First-principles data

Formula, Symmetry, System, Functional, Remark, Result
diamond cubic Si, Fd-3m, "Sn on Si's site next to interstitial C, charge +1, spin 1/2, about Cs symmetry", DD-PBE0 on HSE06 geometries, sensitive to the k-mesh, total net spin on carbon atoms 0.45 electrons; total net spin on silicon atoms 0.55 electrons; total net spin on tin atoms 0.00 electrons
SnCu3, P63/mmc, -, DFT-r2SCAN, not checked against measurements, "(ħω_p,a)² 54.2 eV²; cc component of the squared intraband plasma frequency, (ħω_p,cc)² 54.3 eV²"
α-cristobalite SiO2(101) with 4.9 single silanols per nm², -, "C atom (in a molecule with no bond to the surface; bonded to N and 2 C; C-N 1.36 Å, C-C 1.40 to 1.41 Å) of intact adsorbed benzotriazole, coverage 0.61 per nm²", r2SCAN ΔSCF on r2SCAN+rVV10 geometries, not checked against measurements, "core-level C 1s binding-energy shift (relative to C bonded to N and 2 C in gaseous benzotriazole, 1.36, 1.39 and 1.41 Å from its heavy neighbours) -0.03 eV; initial-state part of the C 1s shift (relative to C bonded to N and 2 C in gaseous benzotriazole, 1.36, 1.39 and 1.41 Å from its heavy neighbours) 0.61 eV; final-state (screening) part of the C 1s shift (relative to C bonded to N and 2 C in gaseous benzotriazole, 1.36, 1.39 and 1.41 Å from its heavy neighbours) -0.64 eV"
the gas-phase dissociation MnMe(CO)4 → Mn(CO)4 + CH3, -, -, PBE0-D3(BJ)//ωB97X-D3(BJ), not checked against measurements; a ground state's spin is unsure, BDE(0 K) 2.05 eV
reaction Ti(CH3CH(CH3)O)* → Ti* + CH3CH(CH3)O* on Si-terminated C54-TiSi2(111), -, -, rev-vdW-DF2, this method missed its lab check; no saddle was found on the path, energy of the highest point on the proposed path relative to the adsorbed reactant 1.23 eV
"amorphous Si3N4, surface groups: 4.3 NH2/nm² + 4.3 NH/nm²", -, "reaction N-H* + Ru(EtCp)(dmpd) → N-Ru(dmpd)* + EtCpH (Ru(EtCp)(dmpd) = (2,4-dimethylpentadienyl)(ethylcyclopentadienyl)ruthenium) at a full inhibitor layer of acetylacetone (enol) (bound by Hacac + NH2* → C5H7O2* + NH3; 3.4 per nm²), less one molecule per cell,, in-plane cell area 1.16 nm²", optB88-vdW//r2SCAN+rVV10, not checked against measurements; a spectator ligand has slipped on or left its metal; its edge-sharing tetrahedra may be unusually reactive; one patch of a glass that a learned potential made; the slab has a lower form, "ETS relative to the separated reactants 2.22 eV; shift of the transition-state energy by the inhibitor, inhibited less uninhibited surface, each at its best site 1.39 eV; energy change of reaction from isolated reactants to adsorbed products 1.47 eV"
a-In-Ga-O (cation ratio In:Ga = 1:1), -, "In atom (neighbours O at 2.05, 2.06, 2.08 and 2.09 Å; nearest metal In at 3.29 Å; 2.22 Å from the defect) at an O vacancy (charge +2; the missing O was bonded to 3 In and 1 Ga; nearest metals In at 2.2 Å, Ga at 2.3 Å, In at 2.5 Å, In at 2.6 Å and Ga at 3.8 Å)", HSE06 on r2SCAN geometries, "such values missed their lab check, which had only other elements; a learned potential made the glass", ¹¹⁵In nuclear quadrupole coupling constant (C_Q) 238 MHz; electric field gradient asymmetry parameter 0.79
gas-phase reaction Ni(CO)3(thf) → Ni(CO)3 + THF, -, thf: tetrahydrofuran, ωB97M(2)//PBE0-D3(BJ), this method missed its lab check, bond strength as the dissociation enthalpy at T = 298 K 75.3 kJ/mol